First-principles data

| Compound | Space group | Case | Method | Result |
|---|---|---|---|---|
| Br4 Os1 Y4 | C2/c | Co_Os defect, substituted fraction x = 1/4 | HSE06 hybrid DFT | calculated widest gap near the Fermi level 0.723 eV; calculated gap between filled and empty levels 0.723 eV; net spin moment of the cell 1 μB; largest spin moment on one atom 1.972 μB |
| Cu1 Ir4 | I4/m | (101) surface, 6.4 Å slab | r2SCAN meta-GGA | mean distance to the nearest neighbour 2.523 Å; distance between the film's outermost nuclei 5.394 Å; shortest distance between two atoms 2.490 Å |